1. WTi$_3$Sc$_4$N$_8$ (space group R$\bar{3}$m): r²SCAN heat of formation -1.9 eV per atom
2. Ni$_3$Mg$_2$O$_6$ (space group C2/m): HSE06 heat of formation -1.8 eV per atom
3. nickel pyrovanadate (Ni$_2$V$_2$O$_7$) (space group P$\bar{3}$): r2SCAN+rVV10 heat of formation -2.0 eV per atom
4. perovskite calcium hafnate: HSE06 heat of formation -3.5 eV per atom; vs expt.: formation enthalpy = -425.1 kcal/mol (298 K)
5. SnPd (space group Pnma): r²SCAN heat of formation -0.5 eV per atom
6. GaNi$_2$O$_4$ (space group Fd$\bar{3}$m): r²SCAN heat of formation -1.5 eV per atom
7. Al$_2$CdCuSi$_3$BN$_8$ (space group Pc): HSE06 heat of formation -0.9 eV per atom
8. Ga$_{23}$Ge$_2$As$_{11}$P$_{12}$ (space group P3m1), spin-unpolarized: HSE06 heat of formation -0.4 eV per atom
9. Sc$_7$Lu$_2$Rb$_3$Te$_{12}$ (space group C2/m): PBEsol heat of formation -1.2 eV per atom
10. SnIn$_2$CrAs$_4$ (space group I$\bar{4}$2m): HSE06+D3 heat of formation -0.2 eV per atom
11. W$_2$HfB$_4$ (space group Immm): r²SCAN heat of formation -0.6 eV per atom
12. Al$_4$AsP$_3$ (space group P3m1): r2SCAN+rVV10 heat of formation -0.7 eV per atom
13. BiAuNb$_4$Ta$_2$ (space group Cmcm): r²SCAN heat of formation 0.0 eV per atom
14. Mg$_3$LuCaLiN$_4$ (space group P1): r²SCAN heat of formation -1.1 eV per atom
15. Ir$_5$Co$_3$ (space group Amm2): r²SCAN heat of formation 0.0 eV per atom
16. diphosphorus trioxide (P$_2$O$_3$) (space group P2$_1$/c): r²SCAN heat of formation -1.6 eV per atom; vs expt.: P4O6 (P21/m): formation enthalpy = -1640.1 kJ/mol (298 K)